TcBa2H7 in Cm, shear strain of +2.25% between the [001] and [010] directions by PET-OMat-S+D3(BJ) (machine-learned potential) -> frequency of the lowest Γ-point optical mode (negative values denote imaginary frequencies) 25.17 cm^-1
SnAu2BeS4 in I-4 by PBEsol -> frequency of the lowest Γ-point optical mode (negative values denote imaginary frequencies) -36.31 cm^-1
WF5 in C2/c, +2.4% biaxial strain in the (001) plane by optB88-vdW -> frequency of the lowest Γ-point optical mode (negative values denote imaginary frequencies) 66.67 cm^-1
GaInNa2Se4 in I-4, under 1.5 GPa pressure by PET-OMat-S (machine-learned potential) -> frequency of the lowest Γ-point optical mode (negative values denote imaginary frequencies) 47.74 cm^-1
MgLaCu2Zn2 in P-3m1, on the lattice of MgLaAu2Zn2 by r2SCAN -> frequency of the lowest Γ-point optical mode (negative values denote imaginary frequencies) 71.60 cm^-1
scandium(III) sulfide (Sc2S3) in C2/m, -2.25% strain along [010], no Poisson relaxation by r2SCAN -> frequency of the lowest Γ-point optical mode (negative values denote imaginary frequencies) 85.63 cm^-1, direction-averaged optical dielectric constant 7.277, n∞ (orientational average) 2.698
B2PAs in I-42d, uniaxially strained by -1.5% along [110] by r2SCAN -> frequency of the lowest Γ-point optical mode (negative values denote imaginary frequencies) 224.3 cm^-1, direction-averaged optical dielectric constant 9.112, n∞ (orientational average) 3.019
Pt3Mn in Pm-3m, constrained to the MnFe3 lattice by HSE06 -> frequency of the lowest Γ-point optical mode (negative values denote imaginary frequencies) 152.5 cm^-1